Computed values

At the r2SCAN meta-GGA level, Rb2PbO3 (Cmc21, no. 36) shows a calculated bandgap energy of 1.89 eV. According to r²SCAN+rVV10, Tl2Ce2MnS6 (C2/m, no. 12) has a calculated bandgap energy of 0.59 eV.